[TASK] CaAl2S4 [I422]: hole effective mass (harmonic mean over directions) = 1.194 m_0
[DFT (PBEsol)] MgZrIrIn [F-43m], +1.5% uniaxial strain along [110]: atomic volume = 17.7 A^3/atom